| compound | case | functional | remark | vertical emission energy if radiative (electron capture at charge 0) [eV] | vertical photoionization energy (electron release from charge -1) [eV] | vertical emission energy if radiative (hole capture at charge -1) [eV] | vertical photoionization energy (hole release from charge 0) [eV] |
|---|---|---|---|---|---|---|---|
| zinc-blende GaAs | nickel at the gallium position, spin-polarized, total moment 3 μB at charge state 0 and 2 μB at charge state -1 | DD-r²SCAN | such values missed their lab check | 0.96 | 1.23 | 0.11 | 0.39 |